Compound  Functional  Remark  Activation enthalpy at 298 K (one step, from separated reactants) [kJ/mol]
the gas-phase reaction GeMe4 + H2S → GeMe3(SH) + CH4  ωB97M(2)//PBE0-D3(BJ)  not checked against measurements; the barrier from the reactants' complex may be much higher  212.0